DFT results

2H-silicon; SCC-DFTB (tight binding); total energy with respect to the P43212 structure -236.6 meV per atom